Calculations on the reaction MeOH → OMe* + H* (dissociative adsorption) on W(110)-(2×1)-O surface (0.5 ML, threefold hollow sites) (lateral cell area of 1.13 nm²) with r²SCAN+rVV10 yield a R(H-O) in the transition-state geometry, bond broken of 1.18 Å and a lower bound on the imaginary vibrational wavenumber of the transition state of 843 cm^-1.